Simulation summary

* LaTa3O9 (space group Pnma), Mg on La's site: r2SCAN with HSE06 band edges (remark: further charges may be stable) number of singly occupied orbitals in the +1 charge state 0.00, number of singly occupied orbitals in the 0 charge state 1, number of singly occupied orbitals in the -1 charge state 0.00
* ordered In₀.₅Al₀.₅Sb (space group R3m, no. 160), Sn_In: r2SCAN+rVV10 with HSE06 band edges (remark: further charges may be stable) number of singly occupied orbitals in the +1 charge state 0.00, number of singly occupied orbitals in the 0 charge state 1
* molybdenum trioxide (MoO₃) (space group P6₃/m, no. 176), Cl_O, 6h site at (0.01, 0.28, 0.25): r2SCAN with HSE06 band edges (remark: further charges may be stable) number of singly occupied orbitals in the +1 charge state 0.00, number of singly occupied orbitals in the 0 charge state 1
* gittinsite (CaZrSi₂O₇), P_Si: r2SCAN with HSE06 band edges number of singly occupied orbitals in the +1 charge state 0.00, number of singly occupied orbitals in the 0 charge state 1, number of singly occupied orbitals in the -1 charge state 0.00, number of singly occupied orbitals in the -2 charge state 1, number of singly occupied orbitals in the -3 charge state 0.00
* Ag₂BeSnS₄ (space group I4̄, no. 82), F_S: r2SCAN with HSE06 band edges number of singly occupied orbitals in the +1 charge state 0.00, number of singly occupied orbitals in the 0 charge state 1, number of singly occupied orbitals in the -1 charge state 0.00
* Ag4SiO4 (space group P42/n), Ag vacancy: r2SCAN with HSE06 band edges (remark: further charges may be stable) number of singly occupied orbitals in the 0 charge state 1, number of singly occupied orbitals in the -1 charge state 0.00
* Ba7Zr(BO3)6 (space group R-3), K on Ba's site, site 18f at 0.04 0.47 0.31: r2SCAN with HSE06 band edges (remark: further charges may be stable) number of singly occupied orbitals in the 0 charge state 1, number of singly occupied orbitals in the -1 charge state 0.00
* AgCd₂GaS₄ (space group I4̄2m, no. 121), Yb_Cd: r2SCAN with HSE06 band edges number of singly occupied orbitals in the +1 charge state 1, number of singly occupied orbitals in the 0 charge state 0.00